Q: What does r2SCAN give for a Ga atom (bonded to 5 O; 3.67 Å from the defect) at an O vacancy (charge 0; the missing O was bonded to 3 Ga; nearest metals Ga at 1.6 Å, Ga at 1.6 Å, Ga at 1.9 Å, Ga at 3.4 Å and Ga at 3.5 Å) in amorphous Ga2O3 (remark: such values missed their lab check; a learned potential made the glass)?
A: The C_Q(⁷¹Ga) is -15.1 MHz and the electric field gradient asymmetry parameter is 0.77.

Q: What does transition-state theory on r2SCAN+rVV10 give for the reaction Ti-O + H2O → Ti-OH + H-O of one molecule with one Ti-O bond in amorphous SrTiO3 (at one 1.83 Å bond picked as typical, with the attacked Ti bonded to 5 O, and the leaving O to 2 Ti and 2 Sr at angles of 90°, 94° and 129° to the bond) (remark: not checked against measurements; a learned potential made the glass; other bonds change too; includes the molecule's move from another atom, where it may react more easily; the attacked bond doesn't fully break; no tunnelling or back reaction)?
A: The common logarithm of the preexponential factor A in s⁻¹ (T = 25 °C, zero-point contribution included) is 13.8, the common logarithm of the preexponential factor A in s⁻¹ (T = 400 °C, zero-point contribution included) is 13.2 and the common logarithm of the preexponential factor A in s⁻¹ (T = 900 °C, zero-point contribution included) is 13.0.